orthorhombic HfGeSi2O8 [Cmm2], S-for-O substitution (S_O) (next to 1 Ge, 1 Hf and 1 Si), 1 in 16 | HSE06 (remark: doubtful) | substitution energy E_sub 4.31 eV
tetragonal ordered GaAs0.75Sb0.25 [I-42m], Pb-for-Ga substitution (Pb_Ga), 1 in 20 | LDA (remark: doubtful: it includes the strain energy of another functional's geometry) | substitution energy E_sub 1.59 eV
orthorhombic Y3SbO7 [Cmcm], Hf-for-Y substitution (Hf_Y) (8-fold site), 1 in 12 | r2SCAN (remark: doubtful: two programs disagree under PBEsol) | substitution energy E_sub 2.51 eV
tetragonal CaPtGa5 [P4/mmm], Al-for-Ga substitution (Al_Ga) (12-fold site), 1 in 20 | PBEsol | substitution energy E_sub 0.10 eV
AuInSn [F-43m], Hg substituting for In, 1 in 8 | SG4 (remark: doubtful: it includes the strain energy of another functional's geometry) | substitution energy E_sub 0.23 eV
Zr2Sn2S5Se3 [P3m1], As substituting for S (site 4 of 5), 1 in 20 | LDA (remark: doubtful: it includes the strain energy of another functional's geometry) | substitution energy E_sub 2.69 eV
cubic MgZr3N [Pm-3m], As-for-N substitution (As_N), 1 in 8 | r2SCAN | substitution energy E_sub 4.02 eV
Cd7ZnSe5Te3 [Pm], Cl substituting for Se (site 2 of 5), 1 in 10 | r2SCAN+rVV10 (remark: doubtful: it includes the strain energy of another functional's geometry) | substitution energy E_sub 0.60 eV
tetragonal BaIrGa6 [P4/mmm], La-for-Ba substitution (La_Ba), 1 in 4 | vdW-DF2 (remark: doubtful: it includes the strain energy of another functional's geometry) | substitution energy E_sub 0.20 eV
orthorhombic Ta4Cr3 [Cmmm], Nb-for-Ta substitution (Nb_Ta) (15-fold site), 1 in 16 | OFR2 (remark: doubtful: it includes the strain energy of another functional's geometry) | substitution energy E_sub 0.14 eV
trigonal Sn2Ge2S3Se5 [P3m1], In-for-Sn substitution (In_Sn) (next to 6 Se), 1 in 6 | rev-vdW-DF2 (remark: doubtful: it includes the strain energy of another functional's geometry) | substitution energy E_sub 0.15 eV
orthorhombic CsYZnTe3 [Cmcm], Bi-for-Y substitution (Bi_Y), 1 in 6 | PBEsol | substitution energy E_sub 3.27 eV
BaBiO3 [R3], Se substituting for Bi (site 2 of 2), 1 in 8 | HSE06 (remark: doubtful: two programs disagree under PBEsol) | substitution energy E_sub 0.40 eV
cubic calcium difluoride, Cd-for-Ca substitution (Cd_Ca), 1 in 16 | PET-OMat-S+D3(BJ) (machine-learned potential) | substitution energy E_sub 5.42 eV
D024 TiPd3 [P6_3/mmc], Mn-for-Pd substitution (Mn_Pd) (site 2 of 2), 1 in 36 | PET-OMat-S (machine-learned potential) | substitution energy E_sub 0.83 eV
hexagonal NaBeSb [P6_3/mmc], Ge-for-Sb substitution (Ge_Sb), 1 in 8 | HSE06 (remark: doubtful: it includes the strain energy of another functional's geometry) | substitution energy E_sub 1.70 eV
monoclinic copper germanium telluride (Cu2GeTe3) [Cm], Pt-for-Cu substitution (Pt_Cu), 1 in 10 | SG4 (remark: doubtful: it includes the strain energy of another functional's geometry) | substitution energy E_sub 0.29 eV
argutite (germanium oxide), Se-for-O substitution (Se_O), 1 in 32 | PBEsol | substitution energy E_sub 6.47 eV
tetragonal Nb7V [I4/mmm], Cr-for-vanadium substitution (Cr_V), 1 in 4 | r2SCAN | substitution energy E_sub 0.48 eV
L12 Pt3Sn [Pm-3m], Be substituting for Sn, 1 in 8 | OFR2 (remark: doubtful: it includes the strain energy of another functional's geometry) | substitution energy E_sub 0.49 eV
tetragonal VRu2Si [P4/mmm], Mo-for-vanadium substitution (Mo_V), 1 in 8 | PBEsol | substitution energy E_sub 1.81 eV
spinel zinc gallium oxide [Fd-3m], Bi-for-Zn substitution (Bi_Zn), 1 in 4 | r2SCAN+rVV10 | substitution energy E_sub 4.77 eV
Cd8Se3Te5 [Cm], Zn substituting for Cd (site 5 of 5), 1 in 16 | HSE06 | substitution energy E_sub -0.04 eV
monoclinic W2Mo2S7Te [Pm], Fe-for-Mo substitution (Fe_Mo) (next to 5 S and 1 Te), 1 in 4 | HSE06+D3(BJ) (remark: doubtful: the cell isn't fully relaxed) | substitution energy E_sub 3.19 eV
Mg2CdHgSe4 [I-42m], As substituting for Se, 1 in 16 | r2SCAN | substitution energy E_sub 2.41 eV
monoclinic Sr2In3 [C2/m], Ag-for-In substitution (Ag_In) (9-fold site), 1 in 18 | PBEsol | substitution energy E_sub 0.30 eV
orthorhombic dilithium sulfate (Li2SO4) [Cmcm], N-for-O substitution (N_O) (2-fold site), 1 in 24 | r2SCAN+rVV10 | substitution energy E_sub 4.98 eV
tetragonal Nb5Se4 [I4/m], Zn-for-Nb substitution (Zn_Nb) (7-fold site), 1 in 15 | PBEsol | substitution energy E_sub 1.42 eV
triclinic BiInSb6Te12 [P1], Cd-for-Sb substitution (Cd_Sb) (site 4 of 6), 1 in 12 | r2SCAN+D3(BJ) | substitution energy E_sub -0.29 eV
tetragonal V5S4 [I4/m], C-for-S substitution (C_S), 1 in 12 | r2SCAN | substitution energy E_sub 2.21 eV
Al6Ge5 [R-3c], Mg substituting for Al, 1 in 24 | r2SCAN+D3(BJ)+SOC (remark: doubtful: it includes the strain energy of another functional's geometry) | substitution energy E_sub 0.12 eV
Cd2Hg2SeTe3 [P-4m2], Zn substituting for Hg, 1 in 8 | r2SCAN+D3(BJ)-ATM (remark: doubtful: it includes the strain energy of another functional's geometry) | substitution energy E_sub -0.71 eV